PBEsol ΔSCF on r²SCAN+rVV10 geometries run on fluorinated m-HfO2(001) with 7.6 bridging F/nm², surface Hf atom (bonded to 4 O and 2 F, and to O of the adsorbate; 1.0 Å below the adsorbate-free surface's top heavy atom) beside intact adsorbed acetic acid, adsorbate coverage of 0.95 per nm² (remark: its lab check passed, but had no case like this; one of several forms of this termination; the surface is metastable, as it has a lower form; its calibration, in a metal, may not carry over; less sure for a transition metal in a compound) finished: Hf 4f7/2 core ionization energy (relative to the vacuum level of the surface with no adsorbate, calibrated using one experimental peak) = 22.42 eV